SnGeS₂ in #11 by DFT-HSE06 => calculated least direct gap 1.79 eV
Cs₂Se₆O₁₂(SeO₄) in #143 by DFT-HSE06 => calculated least direct gap 5.12 eV, calculated band gap with spin-orbit coupling 5.10 eV
CuBe₂CoO₄ in #164, temperature: 300 by DFT-HSE06 => lattice thermal conductivity along c at 300 K by the Boltzmann equation in HSE06 62.68 W/(m K)
SrCuPH in #129 by r2SCAN+rVV10 => formation energy -0.7 eV per atom
Hf₃CoRh₂Bi₃ in #119, (100) surface, spin polarization neglected by DFT-r2SCAN => surface energy 1.5 J/m²
Ti2V3C5 in C2/m by DFT-r2SCAN => formation energy -0.7 eV per atom
ScGa₃O₆ in #146 by DFT-HSE06 => calculated least direct gap 5.27 eV, calculated band gap with spin-orbit coupling 5.12 eV
Sc2MoTc3 in P63/mmc by DFT-r2SCAN => logarithmic mean energy of the phonons that couple in r2SCAN 14.9 meV, London penetration depth without defects in r2SCAN 59 nm, coherence length without defects 74 nm, spread of the superconducting gap over the Fermi surface in r2SCAN 69 %, product of λ and the phonons' mean square energy in r2SCAN 224 meV²
SOF₂ in #8, (131̄) surface by r2SCAN+rVV10 (remark: perhaps lowered by a distortion) => surface energy 0.1 J/m²
LiSrPbReO₆ in #146 by DFT-r2SCAN => magnetic moment 0.0 μB per atom
Li2Cd3GeTe3Se2S in P1 by r2SCAN+rVV10 => magnetic moment 0.0 μB per atom
ScZrTa₂N₄ in #164, (011̄1) surface by DFT-r2SCAN => surface energy 2.1 J/m²
ZnAl₂Si₄P₂S in #160 by DFT-r2SCAN => shear modulus 53 GPa, Young's modulus 132 GPa
K₃B₂As₃ in #63 by DFT-HSE06 => calculated least direct gap 1.84 eV, density 2.67 g/cm³, energy above competing phases 159 meV/atom
Mn2Fe3Ni3 in R3m by DFT-r2SCAN => shear modulus 52 GPa, Young's modulus 141 GPa
SrCaNi₂H₆ in #129 by DFT-r2SCAN => shear modulus 48 GPa, Young's modulus 118 GPa